First-principles data

- monoclinic HfO2 (-111), hydroxylated to 2.3 terminal and 2.3 bridging OH per nm², with 0.8 HCl adsorbed per nm², reaction HCl(g) → HCl(surface, split or whole), 1.31 nm^2 surface supercell: RPA@PBEsol//r2SCAN+rVV10 (remark: not checked against measurements) mean reaction energy between zero coverage and this coverage -1.77 eV
- rearranged form of bare C54-TiSi2(001), after adsorbing 0.6 H per nm², reaction H(g) → H(surface), 1.57 nm^2 surface supercell: rev-vdW-DF2//r2SCAN+rVV10 (remark: not checked against measurements) mean reaction energy between zero coverage and this coverage -2.70 eV
- 1L-MoS2 after adsorption of 5.7 O/nm², reaction O(g) → O(surface), 1.40 nm^2 surface supercell: rev-vdW-DF2//r2SCAN+rVV10 (remark: not checked against measurements; a rebuilt layer, which a real surface needn't reach) mean reaction energy between zero coverage and this coverage -4.13 eV
- hydroxylated rutile SnO2(110), with 4.7 terminal OH and 4.7 bridging OH per nm², after adsorbing 0.8 HF per nm², reaction HF(g) → HF(surface, split or whole), 1.29 nm² cell: RPBE//r2SCAN+rVV10 (remark: not checked against measurements; sensitive to the slab's thickness) mean reaction energy between zero coverage and this coverage -0.58 eV
- initially unpassivated, dimerized silicon (100) in the buckled p(2×2) structure, after adsorbing 1.7 bromine atoms per nm², reaction Br(g) → Br(surface), 1.18 nm^2 surface supercell: HSE06//r2SCAN+rVV10 (remark: r2SCAN+rVV10 missed its lab check on metals) mean reaction energy between zero coverage and this coverage -3.43 eV
- initially bare AlN(10-10), after replacing 1.1 N per nm² by 3 Br each, reaction N(surface) + 3 HBr(g) → 3 Br(surface) + NH3(g), 0.93 nm^2 surface supercell: rev-vdW-DF2//r2SCAN+rVV10 (remark: not checked against measurements) mean reaction energy between zero coverage and this coverage -4.74 eV
- clean rutile TiO2(110) surface after O → 2 Br exchange at 5.2 O sites per nm², reaction O(surface) + Br2(g) → 2 Br(surface) + 1/2 O2(g), 1.15 nm^2 surface supercell: HSE06//r2SCAN+rVV10 (remark: not checked against measurements; a rebuilt layer, which a real surface needn't reach; sensitive to the slab's thickness) mean reaction energy between zero coverage and this coverage 1.34 eV
- initially unpassivated, dimerized germanium (100) in the buckled p(2×2) structure, after adsorbing 6.3 fluorine atoms per nm², reaction HF(g) → F(surface) + 1/2 H2(g), 1.28 nm^2 surface supercell: rev-vdW-DF2//r2SCAN+rVV10 (remark: r2SCAN+rVV10 missed its lab check on metals) mean reaction energy between zero coverage and this coverage -0.73 eV
- rearranged OH-bearing amorphous InGaZnO4 slab with 5.2 Br atoms per nm² in place of OH, reaction OH(surface) + 1/2 Br2(g) → Br(surface) + 1/2 O2(g) + 1/2 H2(g), 1.16 nm^2 surface supercell: RPBE//r2SCAN+rVV10 (remark: not checked against measurements; a rebuilt layer, which a real surface needn't reach; one patch of a glass that a learned potential made) mean reaction energy between zero coverage and this coverage 1.36 eV
- molybdenum (110) surface with a half-monolayer (2×1) oxygen overlayer in threefold hollow sites, after adsorption of 7.2 fluorine atoms per square nanometer, reaction F(g) → F(surface), 1.12 nm^2 surface supercell: RPBE//r2SCAN+rVV10 (remark: r2SCAN+rVV10 missed its lab check; a rebuilt layer, which a real surface needn't reach) mean reaction energy between zero coverage and this coverage -4.24 eV
- low (α) cristobalite SiO2(101) with 4.9 nm⁻² single silanols, after Cl substitution of 2.5 nm⁻² OH, reaction OH(surface) + 1/2 Cl2(g) → Cl(surface) + 1/2 O2(g) + 1/2 H2(g), 1.63 nm^2 surface supercell: RPBE//r2SCAN+rVV10 (remark: not checked against measurements) mean reaction energy between zero coverage and this coverage 1.60 eV
- otherwise bare NiSi(010) slab (Pnma, with b the smallest lattice parameter) carrying 0.9 I adatoms per nm², reaction HI(g) → I(surface) + 1/2 H2(g), 1.13 nm^2 surface supercell: RPBE//r2SCAN+rVV10 (remark: not checked against measurements; the starting surface has a lower form) mean reaction energy between zero coverage and this coverage -1.22 eV